Simulation summary

Zr$_5$Pb$_2$Te in Cmcm; r²SCAN+rVV10; magnetic moment: 0.0 μB per atom
Er$_5$Hg$_2$Te$_2$ in Cmce; r²SCAN+rVV10 (remark: 4f levels left out); theoretical band gap: 0.0 eV
TaMo (001) surface in Imma; r²SCAN; work function: 4.7 eV
CuNi3O4 in I4/mcm; HSE; highest vibration at Γ, without the longitudinal shift, in HSE06: 587 cm⁻¹; strength of the strongest infrared line in HSE06: 2306 km/mol per formula unit; strength per volume of all the infrared lines in HSE06: 61.27 km/mol per Å³; share of the strongest infrared line in the strength of all, in HSE06: 51 %; frequency of the strongest infrared line in HSE06: 350 cm⁻¹
Cs$_2$GeCl$_2$F$_2$ (010) surface in Fmm2; r²SCAN+rVV10; ionization energy: 5.6 eV
Sr2CdH4F2 in I4/mmm; r²SCAN; volume: 13 Å³ per atom
WSeS (tungsten sulfoselenide) in Cm; r²SCAN+rVV10; lattice thermal conductivity in r2SCAN with dispersion forces at 300 K in the best direction: 81.0 W/(m K)
ScTaCN in P4/mmm; r²SCAN; density: 9.41 g/cm³; energy above competing phases: 50 meV/atom; cohesive energy: 7.49 eV/atom; states at Fermi level: 0.23 per eV per atom